compound  space group  functional  reflectivity at 450 nm [%]  reflectivity at 550 nm [%]  reflectivity at 633 nm [%]  reflectivity at 650 nm [%]
Y$_{3}$Pt$_{4}$Ga$_{7}$  C2/m, monoclinic  r2SCAN  55  60  61  62
LaPt$_{2}$GaAl  P4/nmm, tetragonal  r2SCAN  50  51  60  62
PdAu$_{5}$Zn$_{6}$  Cmmm, orthorhombic  r2SCAN  54  65  87  89
SrLaZn$_{10}$  Pmmm, orthorhombic  r2SCAN  65  64  61  61
LaRu2PdGa4  R-3m  r2SCAN  47  48  51  52
HfAgAuZn  F$\bar{4}$3m, cubic  r2SCAN  41  42  53  56
ScHf$_{2}$Pd$_{2}$  P4/mbm, tetragonal  r2SCAN  44  60  61  61
Ca$_{4}$MgAu  C2/c, monoclinic  r2SCAN  66  74  76  76
MnCo$_{5}$  Cmmm, orthorhombic  r2SCAN  57  59  63  64
Zr$_{3}$NiIr$_{2}$Al$_{3}$  P$\bar{6}$2m, hexagonal  r2SCAN  51  57  54  54
Ba$_{3}$Zn$_{2}$Bi$_{4}$  C2/m, monoclinic  r2SCAN+rVV10  46  44  45  45
Nb$_{5}$Si  Cmmm, orthorhombic  r2SCAN  51  59  63  64
Ag$_{2}$Sn$_{2}$Bi  P4/mbm, tetragonal  r2SCAN  76  79  79  80
Zr$_{2}$TiNi$_{2}$  Immm, orthorhombic  r2SCAN  52  56  64  64
YAgGa  Imm2, orthorhombic  r2SCAN  42  51  56  57
SrPd  Pnma, orthorhombic  r2SCAN  42  44  47  49